{"formula": "Sc2RhSn6", "sg": "Cmmm", "xc": "r²SCAN", "orbital-resolved DOS at EF for Sc 3d (eV⁻¹ per Sc atom)": 0.75, "orbital-resolved DOS at EF for Rh 4d (eV⁻¹ per Rh atom)": 0.45, "orbital-resolved DOS at EF for Sn 5s (eV⁻¹ per Sn atom)": 0.042, "orbital-resolved DOS at EF for Sn 5p (eV⁻¹ per Sn atom)": 0.32}
{"formula": "PuGa6", "sg": "P4/nbm, tetragonal", "xc": "r²SCAN", "ρ [g/cc]": 8.13}
{"formula": "zinc hexafluorostannate", "sg": "P-31c, trigonal", "xc": "r²SCAN", "occupation n_3d per Zn atom": 10, "occupied Zn 3d band centre relative to the VBM [eV]": -2.20, "occupation n_5s per Sn atom": 0.5, "occupied Sn 5s band centre relative to the VBM [eV]": -6.17, "occupation n_5p per Sn atom": 0.6, "occupied Sn 5p band centre relative to the VBM [eV]": -3.57}
{"formula": "Ti2CCl2", "sg": "R-3m", "xc": "r2SCAN+rVV10", "volume per atom [A^3/atom]": 15.4}
{"formula": "V2O3F", "sg": "C2", "xc": "r2SCAN+U", "volume per atom [A^3/atom]": 10.5}
{"formula": "plutonium sesquicarbide", "sg": "I-43d, cubic", "xc": "r²SCAN", "Bader volume averaged over Pu sites [Å^3]": 18.7, "Bader volume averaged over C sites [Å^3]": 11.3}
{"formula": "MgSnGeO5", "sg": "C2/c, monoclinic", "xc": "r²SCAN", "m*_DOS (electrons) [m₀]": 0.32, "300 K effective density of conduction-band states NC [cm⁻³]": 4.5e+18, "energy distance from the lowest conduction band to the next [eV]": 3.28, "mh* [m₀]": 3.0, "effective hole mass for density of states calculations [m₀]": 3.4, "effective density of states at the valence band edge at 300 K [cm⁻³]": 1.6e+20}
{"formula": "Y5Al2Sb", "sg": "I4/mcm, tetragonal", "xc": "r²SCAN", "Bader volume averaged over Y sites [Å^3]": 20.3, "Bader volume averaged over Al sites [Å^3]": 34.9, "Bader volume averaged over Sb sites [Å^3]": 44.1}